BeSnAs2 (Pna21, orthorhombic) by DFT-r2SCAN => ε_static (point-charge screening) 12.9
Cs2Rb3Sr2Ta2O8F3 (P-1, triclinic) by DFT-r2SCAN => cell volume per atom 24.4 Å³ per atom
CaYAlHfO6 (P-1) by DFT-r2SCAN => G-modulus 105 GPa, Young's modulus (Y) 266 GPa
W2Be (I4/mcm) by DFT-r2SCAN => formation energy per atom -0.10 eV atom⁻¹
ScGaO3 (Pna21, orthorhombic) by DFT-r2SCAN => εs 14.9
La4Ga6O15 (Ima2, orthorhombic), (210) slab by DFT-r2SCAN => γ_surf 1.25 J/m²
CaMn(CO3)2 (R-3, rhombohedral) by r2SCAN+U => theoretical E_gap 4.46 eV
Ga2TiO5 (Cmcm) by DFT-HSE06 => theoretical E_gap 4.68 eV
Ba7Ca8Ni(O2)16 (P1, triclinic) by DFT-r2SCAN => formation energy per atom -1.95 eV atom⁻¹
Ca3YO3N (I-42m, tetragonal) by DFT-HSE06 => theoretical E_gap 3.27 eV
SrC2 (strontium acetylide) (C2/m, monoclinic) by derived from a search for surface states (r2SCAN) => fraction of the bulk semilocal band gap retained at the surface 91 %
Ga2ZrO5 (Cmcm, orthorhombic) by r2SCAN, of the electrons alone, at long wavelengths => Δn 0.057, optical refractive index 1.974
cupric molybdate-III, (010) slab, on: cation by r2SCAN+U => energy of adsorption of H2O at a metal or metalloid ion site -0.65 eV, energy of adsorption of NH3 at a metal or metalloid ion site -0.78 eV, adsorption energy difference (H2O minus NH3) at a metal or metalloid cation site 0.13 eV
Pb2(BF4)F3 (R-3m, rhombohedral), (12-32) slab by r2SCAN+rVV10 (remark: perhaps lowered by a distortion) => γ_surf 0.13 J/m²
Ag2HgGeTe3Se (Cm, monoclinic) by DFT-HSE06 => theoretical E_gap 0.52 eV
Cs3K3Ba4Ta2O12 (F222, orthorhombic), (103) slab by band alignment in G0W0 (on r2SCAN's bands) => ionisation potential of the most stable crystal face from one-shot GW 3.68 eV, electron affinity χ at the G_0W_0 level -0.46 eV